Simulation summary

1. Ga2GeS (I-42d): optB88-vdW (remark: doubtful: the gap is so narrow that the bands may be inverted) mh* (harmonic average over directions) 0.051 m_0
2. ZnAl₂O₄ spinel (Fd3̄m), As replacing Zn, 1 in 4: DFT-HSE06 computed widest DOS gap near the Fermi level EF 1.843 eV, computed energy separation between the highest filled and lowest empty states 1.843 eV, net spin magnetic moment per cell 1 μB, largest atomic spin magnetic moment 0.284 μB
3. In₅AlPSb₅ (P1), neutral O at an interstitial site, 36-atom cell, from the pure elements: r2SCAN+D3(BJ) energy of formation -2.3 eV
4. Cs₂SrMnBr₆ (P3̄m1), (101̄0) facet, 20.0 Å film: DFT-HSE06 net magnetization 0.5 Bohr magnetons per atom
5. MnPd₅Bi (P4/mmm), neutral vacant Mn site, 28-atom cell: DFT-PBEsol D(E) averaged from about 0.4 eV below to about 0.4 eV above EF 0.632 states/eV per atom, spin polarization around the Fermi energy 15.00 %, net spin magnetic moment per cell 12.93 μB, largest atomic spin magnetic moment 3.953 μB
6. MnFe3Ni2 (C2/m), (001) surface, 5.2 Å film: DFT-PBEsol surface energy 3.0 J m⁻²
7. Pd₂AgGa, thin (110)-oriented layer, about 8 Å thick, with Li for the outermost Ag: DFT-r2SCAN (remark: doubtful) D(E) averaged from about 0.2 eV below to about 0.2 eV above EF 0.296 states/eV per atom
8. Ba₂AuSi (R3m): PET-MAD-S 1.6 (machine-learned potential) stiffness matrix element C44 3.90 GPa, ν (Hill average) 0.245